Computed values

Task: estimate the HSE06 on r2SCAN+rVV10 geometries result for AlN (wurtzite), Y content 33.3% of cation sites ((0001) epitaxial film, -2% biaxial strain, alloy modeled by one Al32Y16N48 SQS, polarization reversal of 48 formula units along the lowest path found without constraints) (remark: not checked against measurements).
Answer: ferroelectric switching energy barrier 20.5 meV per formula unit

Task: estimate the r2SCAN+rVV10 result for a bilayer of WSSe (Se-W-S from the bottom) on WSSe (S-W-Se from the bottom) sliding from AbA BcB to AbA CaC stacking (under a vertical pressure of 8 GPa, sites lettered from the bottom, anions in capitals) (remark: this method missed its lab check).
Answer: domain wall (DW) width (shear type, Frenkel-Kontorova estimate) 2.28 nm